DFT results

unsupported (-111) nanosheet comprising 6 cationic layers of m-HfO2 (P21/c), H2O coverage of 2 per 44 Å² on each side by r2SCAN on r2SCAN+rVV10 geometries (remark: not checked against measurements; sensitive to the arrangement of H) => abs(E_vac(top face) − E_vac(bottom face)) 0.00 eV
unsupported (101) nanosheet comprising 8 cationic layers of m-Hf0.5Zr0.5O2 (P21/c), alternating Hf/Zr layers, coverage of 2 H2O per 41 Å² surface cell on each side by PBEsol on r2SCAN+rVV10 geometries (remark: not checked against measurements; sensitive to the arrangement of H) => abs(E_vac(top face) − E_vac(bottom face)) 0.01 eV